Calculations on Ga₂AlSbTe₆ [Cm, #8] with r2SCAN+rVV10 yield a magnetic moment of 0.00 μ_B/atom.
With r2SCAN, we obtain for Ru2IrO6 [P21/c] a magnetic moment of 0.00 μ_B/atom.
Calculations on Ni₂InSb₃ [Imm2, #44] with r2SCAN+rVV10 yield a magnetic moment of 0.00 μ_B/atom.
With r2SCAN+rVV10, we obtain for SmBiMoO₅ [P1̄, #2] (remark: 4f moments left out) a magnetic moment of 0.00 μ_B/atom.
Calculations on ordered Hg₀.₇₅Zn₀.₂₅Te [I4̄2m, #121] with r2SCAN+rVV10 yield a magnetic moment of 0.00 μ_B/atom.
With r2SCAN, we obtain for AgAlF₅ [C2/c, #15] (remark: the magnetic order is undecided) a magnetic moment of 0.14 μ_B/atom.
Calculations on Ag₂IrGa [P2₁/m, #11] with r2SCAN yield a magnetic moment of 0.00 μ_B/atom.
With r2SCAN, we obtain for YTi₄N₅ [P6₃/mmc, #194] a magnetic moment of 0.00 μ_B/atom.